compound  symmetry  method  frequency of the most intense IR-active phonon [1/cm]  integrated IR intensity (strongest peak) [km/mol]  ΣI_IR [km/mol]  highest polar LO phonon frequency [1/cm]
CdSc$_2$S$_4$  Fd$\bar{3}$m  r²SCAN  229  2319  4362  389